DFT results

| formula | symmetry | case | method | remark | result |
|---|---|---|---|---|---|
| phosphosilicate glass (P/Si molar ratio 0.125, simulated as Si32P4O74) | - | reaction Si-O + H2 → Si-H + H-O of one molecule with one Si-O bond, in the pre-reactive complex for attack at Si in 4-fold O coordination, at a typical 1.63 Å bond to a leaving O that links 2 Si at an angle of 130° | r2SCAN+rVV10 | the glass is a bond-switching model | Bader charge of the attacked Si 3.26 e; Bader charge of the leaving O -1.63 e; Bader charge of the molecule's attacking H 0.00 e; Bader charge of the transferred H 0.00 e |
| the gas-phase ion-pair formation e⁻ + BCl3(PMe3) → BCl3⁻ + PMe3⁺ + e⁻ | - | - | r2SCAN-D4//ωB97X-D3(BJ) | not checked against measurements | thermochemical threshold energy at 0 K 8.16 eV |
| non-polar orthorhombic (Pbcn) HfO2 with Ba on 3.12% of the cation sites and compensating vacancies on 1.56% of the O sites | - | clamped to the polar phase's (001) plane at -2% biaxial strain, in its own lowest orientation, one quasi-random Hf31BaO63 cell | HSE06 on r2SCAN+rVV10 geometries | not checked against measurements | highest filled level relative to the polar Pca21 film's (aligned at the anions) -0.33 eV; lowest empty level relative to the polar Pca21 film's (aligned at the anions) -0.38 eV |
| free-standing HfO2 slab (parent phase: tetragonal P42/nmc, orientation: (100), cation layers: 3) | - | indexed with a = 3.6 Å, b = 3.6 Å, c = 5.2 Å, no adsorbates | one-shot HSE06 on r2SCAN+rVV10 orbitals and geometries | not checked against measurements; the film left that phase as it relaxed, and what it became depends on the search | excess energy per surface area (mean of both faces, relative to the crystal) 1.385 J/m²; energy relative to the bulk monoclinic (P21/c) phase 1214.9 meV per cation |
| 2×1 H/Ge(001) surface with one P atom dimerized with the first atom | - | reaction H* + H* → H2(g) (recombinative desorption) at neighbouring atoms of two dimers in one row (Ge-H and Ge-H), H-free P, 2.56 nm² cell | r2SCAN+rVV10 | - | H-H distance at the transition state (a bond that the reaction forms) 0.93 Å; Ge-H distance at the transition state (a bond that the reaction breaks, shorter of two) 1.94 Å; Ge-H distance at the transition state (a bond that the reaction breaks, longer of two) 1.94 Å; lower bound on the transition state's imaginary frequency 166 cm-1 |
| acac* + N2H4* → Hacac* + NH2NH* on Mo(111) | - | Hacac: acetylacetone (enol), acac: acetylacetonate | optB88-vdW//rev-vdW-DF2 | not checked against measurements | reaction energy (each species adsorbed separately) -0.07 eV |
| amorphous 3:1:2 indium-gallium-zinc oxide | - | O atom (bonded to 2 In and 1 Zn; to 3 In and 1 Zn without the defect; 2.82 Å from the defect) at an O vacancy holding one H (charge +1; as H on metal; the missing O was bonded to 3 In and 1 Zn; nearest metals Zn at 1.8 Å, In at 2.1 Å, In at 2.5 Å, In at 2.6 Å and Zn at 3.6 Å) | r2SCAN | such values missed their lab check; a learned potential made the glass | quadrupole coupling C_Q of ¹⁷O 4.91 MHz; field-gradient asymmetry η 0.34 |
| quartz (silicon(IV) oxide) | P3_221, #154 | As on the O site, global-minimum configuration found for each charge state | HSE06 | the spin is unsure; not checked against measurements | relaxation volume (charge +1, Fermi level at the valence band top) 15.9 Å³; relaxation volume (charge +1, Fermi level at the conduction band bottom) 32.7 Å³; slope of the formation energy with tensile biaxial strain in the (001) plane (charge +1, Fermi level at the valence band top) -43 meV/%; slope of the formation energy with tensile strain under uniaxial stress along [100] (charge +1, Fermi level at the valence band top, minimum over orientations) -90 meV/%; slope of the formation energy with tensile strain under uniaxial stress along [100] (charge +1, Fermi level at the valence band top, maximum over orientations) 21 meV/% |